Task: estimate the optB88-vdW//rev-vdW-DF2 result for the dissociation of adsorbed CH2CF2 into adsorbed CHCF2 and H on Ir(100) (remark: the same calculation in rev-vdW-DF2 missed its lab check).
Answer: Ea from the adsorbed reactant 0.50 eV and transition-state level on the energy profile, with the gas-phase reactant as zero -1.15 eV